Calculated properties

According to LDA, the (0 0 1) face of AuHgS in C2/m (19.4 Å thick film) (remark: doubtful: it includes the strain energy of another functional's geometry) has a surface energy per unit area of 0.73 J/m2.

At the HSE06 level, a neutral Al vacancy (13-fold site) in Co3CuAl4 in P4/mmm (32-atom cell, from the pure elements) (remark: doubtful: it includes the strain energy of another functional's geometry) shows a formation enthalpy of 2.25 eV.

At the rMS-RPBEl level, Ga3AlP2Sb2 in P3m1 shows a DOS near EF (about ±0.2 eV) of 0.031 states/eV per atom.

At the r2SCAN level, CoNi6Ru5 in Immm shows an average volume per atom of 12.0 Å³/atom.

According to HSE06, Ba on the Rb site (Ba_Rb) in LaMo2O8Rb in P4/nnc (sublattice concentration 1/4) (remark: doubtful: it includes the strain energy of another functional's geometry) has a substitution energy E_sub of -0.38 eV.

At the PBEsol level, a (110)-oriented slab of AlCoCuIr (thickness ≈ 8 Å, Ru substituted for the outermost Al) shows a DOS near EF (about ±0.2 eV) of 1.159 states/eV per atom, a spin polarization around the Fermi energy of -20.62 % and a largest local magnetic moment (spin contribution) of 1.473 μB.

According to r²SCAN+rVV10, a neutral Te-on-Hg antisite defect (Te_Hg) in Hg2NiO6Te in R-3 (supercell of 40 atoms) (remark: not the ground state) has a net spin magnetization integrated over the cell of 8 μB and a largest local magnetic moment (spin contribution) of 1.694 μB.

According to PBEsol, N on the O site (N_O) (site 3 of 4) in CuInO8W2 in P2 (sublattice concentration 1/16) has a net spin magnetization integrated over the cell of 1 μB and a largest local magnetic moment (spin contribution) of 0.403 μB.

According to r2SCAN, a neutral Mg vacancy in MgYAgCu in F-43m (32-atom cell) has a DOS near EF (about ±0.4 eV) of 0.629 states/eV per atom.

At the r2SCAN level, the (1 0 0) face of ClMnO3Sr2 in P4/nmm (9.6 Å thick film) shows a surface energy per unit area of 0.89 J/m2.

At the PBEsol level, Pb on the Sb site (Pb_Sb) in AuN2SbTi4 in P-6m2 (sublattice concentration 1/4) shows a DOS near EF (about ±0.4 eV) of 0.700 states/eV per atom.

According to PBEsol, GaTeY2 in Cmcm has a lowest Γ-point phonon frequency excluding acoustic modes (imaginary reported as negative) of 53.73 cm-1.

At the EAM (force field) level, the (110) surface of CuAl5 in Pmmm (4.5 Å film) shows a surface energy per unit area of 0.97 J/m2.

At the r2SCAN level, a neutral Ti vacancy (11-fold site) in Ti6CoS2 in P31m (27-atom cell) shows an average nearest-neighbor outward relaxation at the defect site of -0.039 Å and a largest displacement magnitude among host-lattice atoms of 0.204 Å.

According to r²SCAN+rVV10, the (100) surface of Ta2VO6 in P42/mnm (7.1 Å film) (remark: not the ground state) has a magnetic moment of 0.26 μB per atom.

At the PBEsol level, the (10-10) surface of CaSb in P63/mmc (12.3 Å film) (remark: doubtful) shows a workfunction of 3.07 eV.

According to HSE06, a neutral interstitial C atom (C_i) in Cr6Ge6Zr in P6/mmm (supercell of 39 atoms) has a DOS near EF (about ±0.4 eV) of 0.438 states/eV per atom.

At the r2SCAN level, the (0 0 1) face of Co4Ni in Immm (6.1 Å thick film) shows a DOS near EF (about ±0.2 eV) of 0.870 states/eV per atom, a spin polarization around the Fermi energy of -71.96 % and a largest local magnetic moment (spin contribution) of 1.955 μB.

According to r2SCAN, a neutral vacancy on the Ir sublattice (V_Ir) (site 2 of 3) in GeIr4Si3Y2 in P-4m2 (supercell of 30 atoms) has a DOS near EF (about ±0.4 eV) of 0.460 states/eV per atom.

At the SevenNet-l3i5 (machine-learned potential) level, a neutral C interstitial in HfMn4Ga in F-43m (24-atom cell, from the pure elements) shows a formation enthalpy of 0.84 eV.

According to vdW-DF-cx, Pt3SSe4Te in P3m1 has a DOS near EF (about ±0.4 eV) of 0.277 states/eV per atom.

At the vdW-DF-C09 level, the (001) surface of LaNiAu2 in Cmcm (11.2 Å film) shows a DOS near EF (about ±0.2 eV) of 0.460 states/eV per atom.

According to PBEsol+DMFT, In on the Ge site (In_Ge) in L21 Co2FeGe (sublattice concentration 1/8) has a largest screened d-shell local moment in the paramagnetic phase of 2.581 μB and a max. d-shell μ_inst of 2.767 μB.

According to PBEsol, a (010)-oriented slab of Cu5Pd6Ta (~12 Å thick ({110} of the parent tetragonal lattice), outermost Cu replaced by Ni) (remark: doubtful) has a DOS near EF (about ±0.2 eV) of 0.739 states/eV per atom and a largest local magnetic moment (spin contribution) of 0.452 μB.